Calculated properties

| Crystal | Space group | System | Functional | Remark | ⁹¹Zr Fermi contact term A_iso [MHz] |
|---|---|---|---|---|---|
| m-ZrO2 | - | substitutional Nb impurity at the Zr site next to interstitial H, charge +1, spin 1/2, about C1 symmetry, nucleus: Zr with 7 O at 2.05 to 2.26 Å, 3.41 Å from the atom with the most spin | PBEsol on HSE06 geometries | hardly checked against measurements for such a metal; the isotropic part is numerically unsure by about 3 MHz; the isotropic part lacks core polarization | -11.8 |
| ordered Hf0.5Zr0.5O2 | Pc | substitutional Sc impurity at the Hf site next to a substitutional Sr impurity at the Hf site, polar orthorhombic phase, Hf and Zr in alternate (001) planes, charge 0, spin 1/2, about C1 symmetry, nucleus: Zr with 7 O at 2.01 to 2.29 Å, 4.04 Å from the atom with the most spin | HSE06 hybrid DFT | a lower, rearranged state exists; the isotropic part is numerically unsure by about 3 MHz; the isotropic part lacks core polarization | -19.1 |